Simulation summary

According to r2SCAN, Mg₁₁Cu₂Sb₈ (P1̄) has a ρ_calc of 3.94 g/cm^3, an E_compound − E_competing phases of 73 meV/atom and an atomisation energy per atom of 2.63 eV atom⁻¹.
At the r²SCAN+rVV10 level, NaAgGaAlO₄ (P3m1) shows a ρ_calc of 5.74 g/cm^3, an E_compound − E_competing phases of 12 meV/atom and an atomisation energy per atom of 4.96 eV atom⁻¹.
According to r2SCAN, MgGaF₃ (R3m) has a ρ_calc of 3.91 g/cm^3 and an atomisation energy per atom of 4.31 eV atom⁻¹.
According to r²SCAN+rVV10, SiC₃ (Pnnm) has a ρ_calc of 2.83 g/cm^3, an E_compound − E_competing phases of 283 meV/atom, an atomisation energy per atom of 6.87 eV atom⁻¹ and an electronic density of states at the Fermi level N(EF) of 0.06 per eV per atom.
In experiments on ZnS (F-43m), the density is 4.09 g/cm³ (α, cubic, 293 K) and the cohesive energy is 3.17 eV per atom (β, 298 K). According to r2SCAN, zinc-blende ZnS (F-43m) has a ρ_calc of 4.13 g/cm^3, an E_compound − E_competing phases of -601 meV/atom and an atomisation energy per atom of 3.18 eV atom⁻¹.
According to r2SCAN, SrCa3Te4 (Pm-3m) has a ρ_calc of 4.40 g/cm^3, an E_compound − E_competing phases of 17 meV/atom and an atomisation energy per atom of 4.08 eV atom⁻¹.
At the r2SCAN level, Pd₁₆B₃ (C2/c) shows a ρ_calc of 10.91 g/cm^3, an E_compound − E_competing phases of 0 meV/atom, an atomisation energy per atom of 4.65 eV atom⁻¹ and an electronic density of states at the Fermi level N(EF) of 0.33 per eV per atom.
According to r²SCAN+rVV10, Mg₂Hg₂Te₃I₂ (P4̄m2) has a ρ_calc of 5.50 g/cm^3, an E_compound − E_competing phases of 34 meV/atom and an atomisation energy per atom of 2.40 eV atom⁻¹.
At the r²SCAN+rVV10 level, ordered Mg₀.₂₅Hg₀.₇₅Te (I4̄2m) shows a ρ_calc of 6.86 g/cm^3, an E_compound − E_competing phases of 13 meV/atom and an atomisation energy per atom of 2.12 eV atom⁻¹.
According to r²SCAN+rVV10, La2Bi (I4/mmm) has a ρ_calc of 7.94 g/cm^3, an E_compound − E_competing phases of -32 meV/atom, an atomisation energy per atom of 4.58 eV atom⁻¹ and an electronic density of states at the Fermi level N(EF) of 0.80 per eV per atom.